Computed values

According to r²SCAN, a Te–Mg defect pair (Te_P–Mg_Ga) in zinc-blende gallium(III) phosphide (charge state 0) has a P Bader charge averaged over 3 atoms located 3.0 Å from the center of the defect of -1.07 e, a Ga Bader charge averaged over 3 atoms located 3.3 Å from the center of the defect of 0.76 e, a Ga Bader charge averaged over 2 atoms located 4.0 Å from the center of the defect of 0.80 e, a Ga Bader charge averaged over 3 atoms located 4.8 Å from the center of the defect of 0.79 e and a P Bader charge averaged over 3 atoms located 5.1 Å from the center of the defect of -0.79 e.